Simulation summary

crystal, space group, case, theory, remark, result
amorphous InGaZnO_x (In/Ga/Zn molar ratio 2/1/2), -, "Ga atom (bonded to 4 O; 3.55 Å from the defect) at an O vacancy (charge +2; the missing O was bonded to 2 In and 1 Zn; nearest metals In at 2.2 Å, In at 2.3 Å, Zn at 2.5 Å, Zn at 2.9 Å and Ga at 3.5 Å)", DFT (r2SCAN), such values missed their lab check; a learned potential made the glass, quadrupole coupling C_Q of ⁷¹Ga -19.0 MHz; field-gradient asymmetry η 0.86
Mo3Si, Pm-3n, "freestanding 1.12 nm (110) film, 13-layer slab, Si-terminated on both sides", RPBE on rescaled r²SCAN geometries, not checked against measurements, "excess energy over the bulk crystal (0 K, surplus atoms referred to diamond Si) 0.237 eV/atom; excess energy per nominal surface area (0 K, surplus atoms referred to diamond Si) 1.44 J/m²"
otherwise H-terminated Si(001)-(2×1), -, "reaction P(SiH3)3(g) → P(SiH3)2* + SiH3* (dissociative adsorption) at neighbouring atoms of two dimers in one row (bare Si and bare Si), cell cross-section 2.36 nm² parallel to the surface", r²SCAN+rVV10, not checked against measurements, adsorption energy before reaction (negative if bound) -1.41 eV; reaction energy (from the separated reactants to the product) -2.78 eV
the reaction CH3N(CH3)CH2C(CH2)O* → CH3N(CH3)CHC(CH2)O* + H* on Ni/Si-terminated NiSi(010) (axes b < a < c), -, -, RPBE//rev-vdW-DF2, -, activation barrier from the adsorbed reactant 0.37 eV
zinc-blende GaP, -, "pair made of Si at the Ga position and an interstitial H atom, charge +1, spin 1/2, about C3v symmetry, nucleus: Ga with 4 P at 2.34 to 2.37 Å, 6.49 Å from the atom with the most spin, mean of 3 alike", PBEsol on HSE06 geometries, this charge is never the stable one, net spin on the atom (in its Voronoi cell) 0.015 electrons
LaSi2, I41/amd, interstitial N next to a vacancy of La, DFT (r2SCAN), not checked against measurements, "formation energy relative to that of N's most stable site (extreme La-rich limit, where a native defect costs no energy) 2.74 eV; formation energy relative to that of N's most stable site (extreme Si-rich limit, where a native defect costs no energy) 0.00 eV; formation energy relative to that of N's most stable site (chemical potentials midway between their two extremes) 1.04 eV"
amorphous InGaZnO_x (In/Ga/Zn molar ratio 3/1/1), -, "In atom (bonded to 6 O; 3.28 Å from the defect) at an O vacancy holding two H (charge 0; as two H on metals; the missing O was bonded to 1 In and 2 Ga; nearest metals Ga at 2.0 Å, Ga at 2.2 Å, In at 2.7 Å, In at 3.4 Å and In at 3.6 Å)", LAK on r²SCAN geometries, "such values missed their lab check, which had only other elements; a learned potential made the glass", quadrupole coupling C_Q of ¹¹⁵In 160 MHz
reaction Ru(dmbd)(CO)3* → Ru(dmbd)(CO)2* + CO* on Ru(10-15) precovered with 5.9 O per nm², -, "1.69 nm² cell, dmbd: 2,3-dimethylbutadiene", r²SCAN+rVV10//rev-vdW-DF2, the same calculation in rev-vdW-DF2 missed its lab check on clean surfaces' barriers; the search may have missed a lower arrangement of the layer; the clean surface was searched harder than the layer; it binds differently on the clean surface, "energy of the transition state less that on the clean surface, both relative to the gas 1.88 eV"
gas-phase dissociative ionization e⁻ + Sc(OH)(OiPr)2 → Sc(OiPr)2⁺ + OH + 2 e⁻, -, -, PBE0-D3(BJ)//ωB97X-D3(BJ), not checked against measurements, thermochemical threshold energy at 0 K 10.73 eV
"gallium zinc oxide (amorphous, 2 Ga per 1 Zn)", -, "O atom (bonded to 2 Ga and 1 Zn; 3.67 Å from the defect) at interstitial H (charge -1; as H on metal; nearest metals Ga at 1.5 Å, Ga at 2.6 Å, Ga at 2.8 Å, Ga at 3.1 Å and Zn at 3.1 Å)", HSE06 on r²SCAN geometries, such values missed their lab check; a learned potential made the glass; usually not the lowest form at this charge; includes a lasting rearrangement of the glass, quadrupole coupling C_Q of ¹⁷O 5.78 MHz
"fluorinated α-Al2O3(0001), with 10.2 F per nm²", -, "ligand transfer F* + AlCl2(CH3) → Cl* + AlFCl(CH3), which hands Cl to a top Al atom (originally bonded to 2 O and 2 F), 1.37 nm² cell", HSE06-D3(BJ)//r²SCAN+rVV10, not checked against measurements; the starting site has a lower form, "adsorption energy before reaction (negative if bound) -1.69 eV; reaction energy (from the separated reactants to the separated products) -0.09 eV; reaction energy (from the separated reactants to the adsorbed products, before desorption) -1.40 eV; desorption energy of the gaseous product 1.32 eV"
"fluorinated wurtzite ZnO(10-10), with 11.9 F per nm²", -, "C atom (bonded to H, O and 2 C) of intact adsorbed iPrOH, coverage 0.75 per nm²", HSE06 ΔSCF on r²SCAN+rVV10 geometries, "not checked against measurements; the surface is metastable, as it has a lower form; a bond of the surface opens", "core-level C 1s binding-energy shift (relative to C bonded to H, O and 2 C in gaseous iPrOH) 1.12 eV"
"InGaZnO4 (amorphous, surface OH: 6.9 nm⁻²)", -, "band of the antisymmetric deformation of CH3 bonded to N (4 modes per cell) at the reacting site before the step O-H* + O-SiMe2(NMe2)* → (O)2SiMe2* + HNMe2 (earlier: SiMe2(NMe2)2 binds at O-H and loses NMe2 as HNMe2), cell covering 1.2 square nanometres", DFT (PBEsol), "such values missed their lab check in r2SCAN+rVV10; one small patch, and a learned potential made the glass", harmonic wavenumber (intensity-weighted mean) 1417 cm-1
Si3Ge (space group P-4m2) in which Sb replaces 1.56% of the Ge atoms (1.9×10²⁰ cm⁻³), -, "chemically ordered alloy, periodic neutral impurities, r2SCAN lattice of the undoped host, spin-orbit coupling neglected", TASK on r²SCAN geometries, the same calculation in HSE06 missed its lab check, calculated change in the band gap on doping (between the host-like band edges) -0.041 eV
Ge(110) surface with all other surface sites capped by H, -, "reaction SiF4(g) → SiF3* + F* (dissociative adsorption) at two bonded surface atoms (bare Ge and bare Ge), cell cross-section 1.36 nm² parallel to the surface", r²SCAN+rVV10, -, Si-Ge distance at the transition state (a bond that the reaction forms) 2.48 Å; F-Ge distance at the transition state (a bond that the reaction forms) 2.63 Å; Si-F distance at the transition state (a bond that the reaction breaks) 1.71 Å; lower bound on the transition state's imaginary frequency 38 cm-1
reaction C2H4* → 2 CH2* on Si-terminated PtSi(011) (axes b < a < c) precovered with 15.8 Si per nm², -, 1.58 nm² of surface per periodic cell, harmonic transition-state theory on rev-vdW-DF2, "this method missed its lab check on clean surfaces' barriers; the barrier may be too high, as the path starts above the reactants' lowest state; the surface itself rearranges; the search may have missed a lower arrangement of the layer", "log10 of the backward rate constant in s⁻¹ (300 °C, per site at unit coverages) -6.7; log10 of the reaction probability per collision from the gas (300 °C) -8.8"